When ordered In0.75Al0.25As (Cm) is calculated with GW (G₀W₀@PBE), the theoretical VBM–CBM gap is 1.0 eV. We ran optB88-vdW on ordered ZnS0.8Se0.2 (I-4m2) (+1.2% (001) biaxial strain) and found that its effective mass of electrons is 0.15 m_e. We ran PBEsol on ZrGeSi2O8 (I-4) (+0.75% (001) biaxial strain) and found that its relative change in the (001) interplanar spacing is -0.931 %. We ran MACE-MPA-0 (machine-learned potential) on strontium hafnium tin oxide (Sr2HfSnO6) (I4/m) and found that its volume per atom is 14 Å³ per atom. We ran PBE on indium gallium aluminum oxide (In2GaAlO6) (P-6m2) (uniaxially strained by +1.6% along [0001], zero transverse strain) and found that its effective mass of electrons is 0.21 m_e. We ran MACE-MPA-0+D3(BJ) (machine-learned potential) on lead tin titanium oxide (Pb3SnTi2O9) (Cm) and found that its volume per atom is 13 Å³ per atom. We ran PBEsol on tantalum hafnium carbide (Ta5Hf3C8) (R-3m) (at the lattice parameters of Ta5Nb3C8) and found that its ⟨d_NN⟩ is 2.212 angstrom and its average nearest-neighbor distance at the 6-coordinate Hf site is 2.253 angstrom. When intermetallic Ag2CuAl (P3m1) (at a pressure of 5 GPa) is calculated with r²SCAN, the volume per atom is 15 Å³ per atom. We ran PET-OMat-S (machine-learned potential) on NbFeP (F-43m) and found that its v_L (polycrystal) is 6.900 km s⁻¹, its aggregate shear-wave velocity V_S is 3.823 km s⁻¹ and its Debye characteristic temperature from elastic data is 520.8 K. We ran PET-OMAD-S (machine-learned potential) on GeSb2Se2Te2 (Imm2) and found that its volume per atom is 28 Å³ per atom. We ran PBE+U on strontium cadmium manganese oxide (Sr3CdMn4O8) (Pmmm) and found that its total magnetic moment per atom is 1.1 μ_B/atom. When a 2D slab of MoSSe (uniaxial strain ε_xx = +2.4%, x ∥ shortest lattice vector) is calculated with HSE06 (remark: doubtful), the ionization potential is 5.7 eV. When LiAlCo4Se8 (F-43m) is calculated with revPBE, the volume per atom is 20 Å³ per atom. We ran MACE-MPA-0 (machine-learned potential) on Bi2ScAlO6 (P4/mmm) and found that its volume per atom is 12 Å³ per atom. We ran r²SCAN on B1 zirconium mononitride and found that its compression modulus is 264 GPa. Measurements on ZrN (Fm-3m) find a bulk modulus of 248 GPa. When intermetallic EuGaAl3 (I-4m2) is calculated with PBEsol, the maximum spin magnetic moment on a single atom is 6.543 μ_B.